crystal	symmetry	system	theory	remark	result
a free-standing (101) film of 8 cation layers cut from non-polar orthorhombic (Pbcn) ZrO2	-	indexed on a 5.0 × 5.6 × 5.2 Å cell, with 3 H2O taken up on each face per 41 Å² cell	r2SCAN on r2SCAN+rVV10 geometries	not checked against measurements; the Pbcn crystal isn't quite a minimum; sensitive to the arrangement of H	absolute vacuum-level difference between the two surfaces 0.00 eV
the gas-phase dissociative electron attachment e⁻ + Zr(OMe)2 → Zr(OMe) + OCH3⁻	-	-	r2SCAN-D4//ωB97X-D3(BJ)	not checked against measurements; a ground state's spin is unsure	thermodynamic threshold (T = 0 K) 3.49 eV
Cu at the Rh(111)/3C-SiC(111) coincidence interface with Si-terminated SiC	-	one solute atom per 0.75 nm², matched at 4:3 surface cells, rotated by 30°, SiC strained by 0.7% and 0.7%	DFT-PBEsol	the same calculation in r2SCAN missed its lab check; an idealized interface, with no sites tried inside the SiC; the conductor would break within itself first; includes a transfer of charge that parted faces wouldn't have	change in ideal work of separation per segregant atom, Rice-Wang thermodynamic model, segregant on the SiC fracture surface (negative if embrittling) 0.00 eV
C54-TiSi2(111) surface step SiH4(a) → SiH3(a) + H(a) (Si-terminated, 4.4 CH3CH(CH3)O/nm² preadsorbed)	-	1.36 nm² cell	harmonic transition-state theory on optB88-vdW//rev-vdW-DF2	the same calculation in rev-vdW-DF2 missed its lab check on clean surfaces' barriers; the surface itself rearranges; an adsorbed state may be short-lived; the layer has a lower arrangement that the search missed; counts from the reactant's rearranged layer; the top may be too high, as its layer is in a higher form than the reactant's; the search may have missed a lower arrangement of the layer	log10 of the reverse rate constant in s⁻¹ at 300 °C, per site at unit coverages 7.5
gas-phase electron–TaHCl collision process yielding the TaCl⁺ fragment ion, a neutral H atom and 2 free electrons	-	-	PBE0-D3(BJ)//ωB97X-D3(BJ)	not checked against measurements; a ground state's spin is unsure	thermodynamic threshold (T = 0 K) 10.28 eV
rhodium interstitial in amorphous Ta75Si25	-	relaxed from the largest voids, mean over sites	DFT-r2SCAN	this method missed its lab check; a learned potential made the glass; single hops understate the barrier to diffusion	single-hop diffusion barrier, easiest hop 1.11 eV; solution energy at the easiest hop's saddle against bulk Rh 0.98 eV
MoOCl4 on a (2×1)-O overlayer at threefold hollows on Mo(110), θ_O = 1/2 ML	-	coverage 0.89 per nm², intact	r2SCAN+rVV10	not checked against measurements; partly dissociated, with a bond stretched by over 18%; at best metastable, as a reacted form is lower in r2SCAN+rVV10	adsorption energy E_ads (negative = exothermic) -3.41 eV
Pca21-phase Hf0.5Zr0.5O2 doped with 6.25% Gd and 3.12% Ge (cation-site basis) and containing 1.56% compensating O vacancies (O-site basis)	-	stress-free, one quasi-random Zr15Hf14Gd2GeO63 cell	r2SCAN+rVV10	-	cell volume normalized per cation site 33.91 Å³; mean anion polar displacement (fluorite reference) 0.249 Å
hydroxylated low-quartz SiO2(0001) with 9.7 × 10^14 cm⁻² geminal silanols, after adsorbing 1.4 × 10^14 cm⁻² HF	-	1.44 nm² cell	r2SCAN+rVV10	-	number of back bonds broken in the simulation cell 0.0
CH3C(O)CHC(CH2)O* → CH2C(O)CHC(CH2)O* + H* on Rh(211)	-	-	harmonic transition-state theory on rev-vdW-DF2	this method missed its lab check on barriers	log10 of the forward rate coefficient in s⁻¹ at 200 °C 8.3; log10 of the forward rate coefficient in s⁻¹ at 300 °C 9.0; log10 of the forward rate coefficient in s⁻¹ at 400 °C 9.6; log10 of the reverse rate constant in s⁻¹ at 300 °C, per site at unit coverages 6.4
rutile TiO2 with 2 Al for Ti and 1 O vacancy in 8 formula units	-	lowest arrangement found, (101) film clamped to the lattice of RuO2, space group P1, the ideal rutile cell's axes	DFT-PBEsol	not checked against measurements; undoped rutile TiO2 comes out much too soft; includes local shifts around the defects	average a-axis polar displacement of titanium atoms 0.039 Å; mean Ti polar displacement along the b axis 0.037 Å; average polar displacement of Ti along c 0.046 Å; polarization estimated from nominal ionic charges 12.7 μC cm⁻²
4H-SiC	P63mc	Ag migration by the interstitial mechanism, path: the lowest for long-range travel within one plane, charge +1	DFT-HSE06	a rival form or path lies close; not checked against measurements	lowest eigenvalue of the saddle-point elastic dipole tensor relative to the orientation-averaged ground state (positive for lattice expansion) -4.3 eV; intermediate principal component of the activation elastic dipole, saddle point minus orientation-averaged ground state (positive if it expands the crystal) -0.9 eV; maximum eigenvalue of the elastic dipole difference P_saddle − ⟨Pgs⟩, with ⟨ ⟩ the average over orientations (positive = expansive) 12.2 eV
the gas-phase reaction Rh(MeCp)(chd) + H2 → RhH(chd) + MeCpH	-	chd: 1,3-cyclohexadiene	transition-state theory on r2SCAN-D4//PBE0-D3(BJ)	not checked against measurements; the saddle lies below the separated products; oxidative addition wasn't searched	log10 of the rate per molecule in s⁻¹ at a co-reactant partial pressure of 100 Pa and 200 °C -15.5; log10 of the rate per molecule in s⁻¹ at a co-reactant partial pressure of 100 Pa and 300 °C -11.0; log10 of the rate per molecule in s⁻¹ at a co-reactant partial pressure of 100 Pa and 400 °C -7.8
a-Si3N4 with an areal density of 4.3 per nm² for NH2 and 4.3 per nm² for NH	-	reaction CHO2* + H* → HCOOH at a full inhibitor layer of HCOOH (bound by HCOOH + NH2* → CHO2* + NH3; 4.3 per nm²), 1.16 nm² cell	r2SCAN+rVV10	its edge-sharing tetrahedra may be unusually reactive; one patch of a glass that a learned potential made; the slab has a lower form	product-state length of the newly formed N–Si bond 2.03 Å
gas-phase reaction Ir(C2H4)2Cp → Ir(C2H4)2 + Cp	-	-	ωB97M(2)//PBE0-D3(BJ)	not checked against measurements; far from the other functionals	molar enthalpy of reaction at 298 K 399.6 kJ/mol
bare bixbyite In2O3(111)	-	reaction SiMe3(NMe2) → SiMe3* + NMe2* (dissociative adsorption), 1.78 nm² cell	RPBE//r2SCAN+rVV10	not checked against measurements	reactant adsorption energy (negative if bound) 0.34 eV; reaction energy from separated reactants to product -0.21 eV; energy of the product at the best site found, relative to the separated reactants -0.54 eV